DFT results

| Compound | Symmetry | Functional | Result |
|---|---|---|---|
| orthorhombic iodine | - | r2SCAN+rVV10 | average Bader volume per I atom 40.7 Å³ |
| La-Pd-Sn compound La3Pd2Sn4 | No. 12 | r²SCAN | CIELAB lightness L* 75; CIELAB a* (+ red, − green) -1; CIELAB b* (+ yellow, − blue) 2; CIELAB chroma C* 2 |
| Zr-In compound Zr2In3 | No. 43 | r²SCAN | ε2^inter(3 eV) 15; ε2^inter(5 eV) 13 |
| Fr2PuSe3 | C2/m | r2SCAN+rVV10 | saturation magnetic polarisation Js 0.21 T |